Calculated properties

Task: estimate the GFN1-xTB (tight binding) result for Sn₇Si₅ (P3m1) (ε_biax = -3% in the (0001) plane).
Answer: energy relative to the unstrained cell 12.29 meV/atom and mean in-plane stress, positive in tension -2.202 GPa

Task: estimate the rigid-ion Morse (force field) result for Mg6ZnO7 (R-3m) (+2.4% biaxial strain in the (0001) plane, other dimensions held).
Answer: energy relative to the unstrained cell 13.16 meV/atom and mean in-plane stress, positive in tension 8.764 GPa

Q: What does GFN1-xTB (tight binding) give for ordered Si₀.₅Ge₀.₅ (Pm) (ε_biax = -1% in the (001) plane)?
A: The energy relative to the unstrained cell is 2.409 meV/atom and the mean in-plane stress, positive in tension is -1.680 GPa.

Task: estimate the MACE-MPA-0 (machine-learned potential) result for Li₂CdSiO₄ (C222₁) (under uniaxial strain of +1% in the [001] direction).
Answer: energy relative to the unstrained cell 0.349 meV/atom and uniaxial stress, positive in tension 0.910 GPa

Q: What does PET-OMAD-S (machine-learned potential) give for V5CN4 (R-3m) (+1% biaxial strain in the (11-20) plane)?
A: The energy relative to the unstrained cell is 2.738 meV/atom and the mean in-plane stress, positive in tension is 5.076 GPa.

Q: What does r2SCAN+D3(BJ) give for zinc-blende indium monoarsenide (F4̄3m) (ε_biax = -2.4% in the (001) plane)?
A: The energy relative to the unstrained cell is 8.480 meV/atom and the mean in-plane stress, positive in tension is -2.068 GPa.

Task: estimate the PET-OMAD-S (machine-learned potential) result for RuW2NbO8 (Cmmm) (+4.5% uniaxial strain along [001]).
Answer: energy relative to the unstrained cell 16.27 meV/atom and uniaxial stress, positive in tension 10.16 GPa

Q: What does EAM (force field) give for AgAl (Pm) (+1.5% biaxial strain in the (001) plane)?
A: The energy relative to the unstrained cell is 2.087 meV/atom and the mean in-plane stress, positive in tension is 1.265 GPa.

Task: estimate the DFT-PBEsol result for In3GaO6 (R3) (+1.6% biaxial strain in the (10-10) plane).
Answer: energy relative to the unstrained cell 4.488 meV/atom and mean in-plane stress, positive in tension 3.980 GPa

Task: estimate the SevenNet-0 (machine-learned potential) result for O3-lithium cobalt dioxide (+4.5% uniaxial deformation along [0001], cell otherwise fixed).
Answer: energy relative to the unstrained cell 6.434 meV/atom and uniaxial stress, positive in tension 5.725 GPa

Task: estimate the GFN1-xTB (tight binding) result for a 2D form of ordered MoS₀.₅Se₁.₅ (uniaxial strain εxx = +3.2%, x ∥ shortest lattice vector).
Answer: energy relative to the unstrained cell 7.104 meV/atom and uniaxial stress, positive in tension 2.127 N/m

Q: What does r2SCAN+D3(BJ) give for HfZrCl8 (P2) (-0.75% biaxial strain in the (001) plane)?
A: The energy relative to the unstrained cell is 0.646 meV/atom and the mean in-plane stress, positive in tension is -0.314 GPa.